Simulation summary

CeWO4 [C2/c] was studied in r²SCAN, where its net moment equals 0.0 μB/atom. Within HSE06, Mg2CuAs2O8 [P-1, No. 2] is found to have a net moment of 0.1 μB/atom. neptunium diselenide [P4/nmm, No. 129] was studied in PBEsol, where its net moment equals 1.3 μB/atom. W2FePt9 [P4/mmm, No. 123] was studied in r²SCAN, where its net moment equals 0.2 μB/atom. BaNi4O8 [R-3m, No. 166] was studied in r2SCAN-L, where its net moment equals 0.2 μB/atom. Ba2RuFeO6 [I4/mmm, No. 139] was studied in PBEsol, where its net moment equals 0.5 μB/atom. Within vdW-DF2, copper molybdate [P4/nbm, No. 125] is found to have a net moment of 0.0 μB/atom. Mn4Co2PbSi [P-4m2] was studied in LDA (remark: doubtful), where its net moment equals 0.4 μB/atom. Within PBEsol, sodium chromium disulfide [P-3m1, No. 164] (using the NaCrSe2 cell parameters) is found to have a net moment of 0.8 μB/atom. IrCo2PdGa4 [C2/m, No. 12] (R-3m atomic arrangement) was studied in PBEsol, where its net moment equals 0.2 μB/atom. Within PBEsol, MnPd4 [P-1, No. 2] is found to have a net moment of 0.0 μB/atom. Within PBEsol, W2Fe3Sb [P63/mmc, No. 194] is found to have a net moment of 0.7 μB/atom. Within AM05, CaReF6 [R-3m] is found to have a net moment of 0.4 μB/atom. USb2 [P4/nmm] was studied in PBEsol+SOC (remark: not the ground state), where its net moment equals 0.5 μB/atom. UFe4Si4 [I4/m] was studied in PBEsol+SOC (remark: not the ground state), where its net moment equals 0.2 μB/atom. UCoAl4 [P-62m, No. 189] (uniaxial [0001] strain of +3%) was studied in PBEsol, where its net moment equals 0.3 μB/atom. RhAgP2O8 [C2/m, No. 12] (+3% biaxial strain parallel to (001), zero out-of-plane strain) was studied in r²SCAN (remark: doubtful), where its net moment equals 0.1 μB/atom. Within r²SCAN, Sc3CoRh2Pt6 [C2/m, No. 12] (under biaxial strain of -2.4% in the (001) plane) is found to have a net moment of 0.2 μB/atom. Co3PdNi4 [Cm, No. 8] was studied in optPBE-vdW, where its net moment equals 1.0 μB/atom. Within PBEsol, MnNiGa4 [P4/mmm, No. 123] is found to have a net moment of 0.4 μB/atom. Within WC, MgFe2Pd9 [I4/mmm, No. 139] is found to have a net moment of 0.7 μB/atom. Rb2MgMnF6 [P4/mmm] (+1% biaxial strain in the (001) plane) was studied in DSH (remark: not the ground state), where its net moment equals 0.5 μB/atom. Fe5Pt3 [I4/mmm, No. 139] (using the Fe5Co3 cell parameters) was studied in PBEsol+SOC, where its net moment equals 1.7 μB/atom. Within PBEsol, HoSeH [P-6m2] (remark: not the ground state) is found to have a net moment of 1.3 μB/atom. Within r²SCAN, FePt4Ni4 [I4/mmm, No. 139] is found to have a net moment of 0.9 μB/atom. Within r²SCAN, MnFe [Cmmm] (+2.4% biaxial strain in the (010) plane) (remark: doubtful: it relaxed to a cell whose proportions differ from the given one's by over 8%) is found to have a net moment of 3.2 μB/atom. RuNiSi [P4/nmm, No. 129] (using the PtNiSi cell parameters) was studied in WC, where its net moment equals 0.3 μB/atom. Co3Pt2Ni [P3m1] was studied in HSE06, where its net moment equals 1.3 μB/atom. Within HSE06+D3(BJ), C10H24Cu2N4O8 [P-1, No. 2] (pressure: 1 GPa) (remark: not the ground state) is found to have a net moment of 0.0 μB/atom. Within r²SCAN, CoAg2Ni6Cu6 [Fmm2, No. 42] (pressure: 6 GPa) is found to have a net moment of 0.4 μB/atom. ordered Sr0.5Ca2.5IrO6 [P1, No. 1] was studied in SOGGA, where its net moment equals 0.3 μB/atom. U2Fe3Sn [P63/mmc, No. 194] was studied in PBEsol+SOC (remark: doubtful), where its net moment equals 0.4 μB/atom.